Within r2SCAN, PtAg2Cu4 in R3m is found to have a density of states within about 0.2 eV of the Fermi level of 0.308 states/eV per atom.